CuClI [P-1], (010) surface, 11.7 Å film
functional: HSEsol
electron work function: 6.8 eV